Simulation summary

[r2SCAN+rVV10] H-terminated Si(111) (one H per surface Si atom), etch step (*Si)GeHCl2 → *SiH + GeCl2(g) (GeCl2 leaving), cell area 1.15 nm² (remark: this method missed its lab check on desorption): net energy change of the reaction ending in isolated products = 0.97 eV, desorption energy of the gas-phase product = 0.43 eV
[HSE06-D3(BJ)//r2SCAN+rVV10] wurtzite CoO(0001) with 5.7 bridging OH per nm² (a model of native cobalt oxide), reaction O-H* + Hf(NEtMe)4 → O-Hf(NEtMe)3* + HNEtMe (Hf(NEtMe)4 = tetrakis(ethylmethylamido)hafnium), surface cell area 1.40 nm² (remark: not checked against measurements): reaction energy from the separated reactants to the adsorbed products = -3.04 eV, ΔEr for non-interacting reactants going to non-interacting products = -2.42 eV, desorption energy of the gaseous by-product = 0.61 eV
[rev-vdW-DF2] SiBr2CH3(ads) → SiBrCH3(ads) + Br(ads) on TiSi(210) (Si termination, b < c < a setting) (remark: not checked against measurements): surface reaction energy ΔE, each adsorbate in its own cell = 0.01 eV
[r2SCAN+rVV10//rev-vdW-DF2] the reaction dmpd* + O* → CH3C(CH2)CC(CH2)CH3* + OH* on Ru(10-11), dmpd: 2,4-dimethylpentadienyl (remark: not checked against measurements): surface reaction energy ΔE, each adsorbate in its own cell = 0.16 eV
[ωB97M-V//r2SCAN+rVV10] β-Si3N4(0001) with 6.0 OH/nm² and 6.0 NH/nm², reaction C4H12NOSi* + H* → C4H13NOSi at a full inhibitor layer of bis(dimethylamino)dimethylsilane (bound by SiMe2(NMe2)2 + H* → SiC4H12N* + C2H7N; 2.0 per nm²), surface cell area 1.50 nm² (remark: r2SCAN+rVV10 missed its lab check on layers' densities and losses; the product isn't quite the equation's; the slab has a lower form): energy change of reaction, with the gaseous product released from the surface = 4.66 eV
[rev-vdW-DF2] decomposition of adsorbed CNH2 to adsorbed NH2 and adsorbed atomic carbon on Ni/Si-terminated NiSi(111) (remark: not checked against measurements; the surface itself rearranges): surface reaction energy ΔE, each adsorbate in its own cell = -0.41 eV
[ωB97M-V//r2SCAN+rVV10] bare α-Al2O3(0001), etch step (*F)2(*O)3AlF → the surface without it + AlF3(g) (AlF3 leaving; once the site has reacted with 3 HF), 1.37 nm² cell (remark: not checked against measurements; it's only for a move to another site; other bonds change too): reaction energy excluding product desorption = 1.29 eV
[rev-vdW-DF2] surface reaction SiH2N(C(CH3)(NCH(CH3)2))(CH(CH3)2)(ads) → SiHN(C(CH3)(NCH(CH3)2))(CH(CH3)2)(ads) + H(ads) on CoSi(100) with Co/Si termination (remark: not checked against measurements): surface reaction energy ΔE, each adsorbate in its own cell = 0.16 eV
[RPBE//rev-vdW-DF2] splitting of CHCCHCC* into CHCC* + CHC* on the mixed aluminum/iridium-terminated IrAl(110) surface (remark: not checked against measurements): surface reaction energy ΔE, each adsorbate in its own cell = 1.17 eV
[r2SCAN+rVV10] Au(111) whose terrace holds 3.4 Cl atoms per nm², etch step *AuCl + *Cl → AuCl2(g) (the Au is an adatom, and takes Cl from the terrace), 1.16 nm² supercell (remark: not checked against measurements): reaction energy excluding product desorption = -0.54 eV, reaction energy to the adsorbed product in its most stable configuration found = -0.65 eV
[optB88-vdW//rev-vdW-DF2] step HI* + O* → OH* + I* on the (111) facet of Mo (remark: not checked against measurements): surface reaction energy ΔE, each adsorbate in its own cell = -1.88 eV
[rev-vdW-DF2] reaction SiBr* + H* → HBr* + Si* on Si-terminated C49-TiSi2(021) (axes a < c < b) (remark: not checked against measurements): surface reaction energy ΔE, each adsorbate in its own cell = 1.52 eV
[RPBE//rev-vdW-DF2] decomposition of surface-bound CF3CO to surface-bound CCF3 and oxygen adatom on Ir(111) (remark: not checked against measurements): surface reaction energy ΔE, each adsorbate in its own cell = -0.24 eV
[optB88-vdW//r2SCAN+rVV10] H-terminated Si0.5Ge0.5(100)-(2×1) (one H per dimer atom), reaction Mo(CO)6 → Mo(CO)5* + CO, surface cell area 1.22 nm² (remark: not checked against measurements; one random arrangement of the alloy): reaction energy from the separated reactants to the adsorbed products = 0.11 eV, ΔEr for non-interacting reactants going to non-interacting products = 0.36 eV, desorption energy of the gaseous by-product = 0.25 eV
[rev-vdW-DF2] conversion of surface-bound Zn(C2H5) and RhF6 into surface-bound Zn(C2H5)F and RhF5 on Rh(111) (remark: this method puts whole depositions too far uphill): surface reaction energy ΔE, each adsorbate in its own cell = -1.36 eV
[optB88-vdW//r2SCAN+rVV10] hydroxylated (-111) surface of monoclinic ZrO2, with 4.5 bridging OH groups per nm², reaction O-[C3H9Si]* + HfCl4 → O-HfCl3* + [C3H9Si]Cl at a full inhibitor layer of (dimethylamino)trimethylsilane (bound by SiMe3(NMe2) + H* → SiC3H9* + C2H7N; 3.0 per nm²), surface cell area 1.33 nm² (remark: not checked against measurements): reaction energy from the separated reactants to the adsorbed products = -0.52 eV, ΔEr for non-interacting reactants going to non-interacting products = -0.73 eV
[r2SCAN+rVV10//rev-vdW-DF2] Al(CH3)3* + TaBr5* → Al(CH3)3Br* + TaBr4* step on the (110) surface of Al3Ta with Al termination (remark: this method puts whole depositions too far uphill): surface reaction energy ΔE, each adsorbate in its own cell = -0.41 eV
[r2SCAN+rVV10//rev-vdW-DF2] SiBrI2(ads) → SiI2(ads) + Br(ads) on Si-terminated TaSi2(10-12) (remark: not checked against measurements): surface reaction energy ΔE, each adsorbate in its own cell = -0.42 eV
[r2SCAN+rVV10//rev-vdW-DF2] the reaction SiBr2CH3* → SiBrCH3* + Br* on W(110) (remark: not checked against measurements): surface reaction energy ΔE, each adsorbate in its own cell = 2.03 eV
[r2SCAN+rVV10//rev-vdW-DF2] scission of chemisorbed SiH3Cl into adsorbed SiH3 and adsorbed Cl on CsCl-type RuSi(110) with Ru/Si termination (remark: not checked against measurements): surface reaction energy ΔE, each adsorbate in its own cell = 0.43 eV
[optB88-vdW//rev-vdW-DF2] formation of Al(N(CH3)2)2Br* and TiBr3* from Al(N(CH3)2)2* and TiBr4* on the Al termination of γ-TiAl(110) (remark: this method puts whole depositions too far uphill): surface reaction energy ΔE, each adsorbate in its own cell = -0.01 eV
[rev-vdW-DF2//r2SCAN+rVV10] OH-terminated amorphous TiO2 (4.1 OH nm⁻²), reaction O-H* + Ru(EtCp)2 → O-Ru(EtCp)* + EtCpH (Ru(EtCp)2 = bis(ethylcyclopentadienyl)ruthenium) at a full inhibitor layer of butanethiol (bound by BuSH + OH* → C4H9S* + H2O; 2.7 per nm²), surface cell area 1.46 nm² (remark: not checked against measurements; one patch of a glass that a learned potential made; the separated products may be too high): ΔEr for non-interacting reactants going to non-interacting products = 1.94 eV
[r2SCAN+rVV10//rev-vdW-DF2] bond-breaking step that turns adsorbed CH3CHCH into adsorbed CH2CHCH plus hydrogen adatom on Al/Ni-terminated NiAl(110) (remark: not checked against measurements): surface reaction energy ΔE, each adsorbate in its own cell = 0.14 eV
[rev-vdW-DF2] reaction SiC* → C* + Si* on Si-terminated NiSi2(111) (remark: not checked against measurements): surface reaction energy ΔE, each adsorbate in its own cell = 0.21 eV